crystal  symmetry  case  method  remark  result
gas-phase dissociative electron attachment e⁻ + Cu(acac)(PMe3) → Cu(PMe3) + acac⁻  -  acac: acetylacetonato  B2GP-PLYP-D3(BJ)//ωB97X-D3(BJ)  not checked against measurements  reaction threshold energy from thermochemistry at 0 K 1.77 eV
NH3-mediated Ta–O bond scission in the Ta2O5 model cluster TaO(OH)2-OTaO(OH)2 in water  -  3 further explicit waters, etchant at 1 mol/L, a path on which the metal first binds the new group  r2SCAN-D4/SMD//B3LYP-D4  this method missed its lab check; the metal has fewer neighbors than in many solids, so may react far more easily than its film; the metal may hold too few waters; ωB97M-V's barriers on metals are below measured ones; forms with a further bridge, which can be much lower, were left out  Gibbs free energy of activation ΔG‡ at 25 °C for the greatest climb from the reactants or any previously reached minimum (whether or not on the path) 65.9 kJ/mol; per-bond log10 TST rate (rate in s⁻¹) for 1 M etchant at T = 25 °C 1.2
zirconium disulfide  P-3m1, #164  1T polytype, in shear on (0001) along [2-1-10], other stresses relaxed  optB88-vdW  the same calculation in r2SCAN+rVV10 missed its lab check; the indices depend on the axes' setting, which may be turned 180° about c from the usual one  ideal shear strength (first maximum of the true stress) 0.51 GPa
wurtzite AlN  P63mc  Li on Al's site next to O on N's site, charge 0, spin 1/2, about Cs symmetry, nucleus: N with 3 Al at 1.82 to 1.85 Å and 1 Li at 1.92 Å, 3.31 Å from the atom with the most spin, mean of 2 alike  PBEsol on HSE06 geometries  -  isotropic part of the nitrogen-14 hyperfine tensor 3.79 MHz; axial part b of the ¹⁴N hyperfine interaction (A∥ = a_iso + 2b) 4.30 MHz; local spin population from Voronoi analysis 0.089 electrons
the aqueous cleavage of the Si-H bond of SiH(GeH3)(OH)-H (a cluster model of SiGe) by F⁻  -  3 further explicit waters, etchant at 1 mol/L, associative path  PBE0-D3(BJ)/SMD//B3LYP-D4  this method missed its lab check; no saddle was found, so a constrained structure stands in for it  relative Gibbs energy of TS1 (Si-F formation, 25 °C, separated reactants taken as zero) 48.2 kJ/mol; Gibbs free energy of TS2 (Si–H bond cleavage) relative to the separated reactants at 25 °C 80.5 kJ/mol
clean InP(110)  -  reaction CBr4(g) → CBr3* + Br* (dissociative adsorption; CBr3 goes to the P atom and Br to the In atom) at two bonded surface atoms (bare In and bare P), 1.47 nm² cell  r2SCAN+rVV10  not checked against measurements  adsorption energy before reaction (negative if bound) -0.74 eV; reaction energy from separated reactants to product -2.67 eV
SnS-type SnSiSSe monolayer with Si and Se on top and Sn and S on the bottom  -  in a form with no polar shift, on the polar form's lattice  GGA-PBEsol  not checked against measurements  energy relative to the polar phase 73.21 meV per 4-atom cell
(111) CdF2 surface  -  reaction Cd(HCOO)2* → Cd vacancy + Cd(HCOO)2(g) at a top Cd atom (originally bonded to 7 F), 1.50 nm² cell  ωB97M-V//r2SCAN+rVV10  not checked against measurements; a state may be metastable  desorption energy (E_des) of the etch product 4.41 eV
amorphous ternary oxide containing indium and gallium in a mole ratio of 2 to 1  -  13 O atoms (those within 4 Å of the defect) at an O vacancy holding one H (charge -1; as H on metal; the missing O was bonded to 2 In and 1 Ga; nearest metals Ga at 1.8 Å, In at 2.0 Å, In at 2.4 Å, In at 3.4 Å and In at 3.5 Å)  r²SCAN  not checked against measurements; a learned potential made the glass; it may ionize in a larger cell; metals trap two of the electrons, and in HSE06 such forms are almost never as stable as charge +1; includes a lasting rearrangement of the glass; without the cell's charged background, about 0.2 eV higher per unit of positive charge  average O 1s XPS binding-energy shift (initial-state approximation, referenced to the same atoms without the defect) 0.12 eV
reaction SiH3CH3* → CH3* + SiH3* on Si-terminated PtSi(011) (axes b < a < c) precovered with 3.8 CH2CHCH2 per nm²  -  1.58 nm² cell  harmonic transition-state theory on r2SCAN+rVV10//rev-vdW-DF2  the same calculation in rev-vdW-DF2 missed its lab check on clean surfaces' barriers; the barrier may be too high, as the path starts above the reactants' lowest state  200 °C forward rate constant, log10(k/s⁻¹) -13.5; 300 °C forward rate constant, log10(k/s⁻¹) -9.2; 400 °C forward rate constant, log10(k/s⁻¹) -6.2; log10 of the reverse rate constant in s⁻¹ at 300 °C, per site at unit coverages -12.5; log10 of the reactive sticking probability at 300 °C, assuming no blocking by the layer -21.3
dissociation of adsorbed HCHO into adsorbed CH2 and O on CO-precovered Mo(110) (12.5 CO per nm²)  -  1.12 nm² cell  harmonic transition-state theory on RPBE//rev-vdW-DF2  any barrier to entering the layer is left out  log10 of the reactive sticking probability at 300 °C, assuming no blocking by the layer -19.6
ordered Hf0.5Zr0.5O2  Pc, #7  platinum dopant on a hafnium site (PtHf), polar orthorhombic phase, Hf and Zr in alternate (001) planes, charge +1, spin 1/2, about C1 symmetry, nucleus: Pt with 6 O at 1.92 to 2.06 Å, part of the defect, 1.92 Å from the atom with the most spin  HSE  -  local spin population from Voronoi analysis 0.276 electrons; atomic d spin population ρd (PAW sphere) 0.271 electrons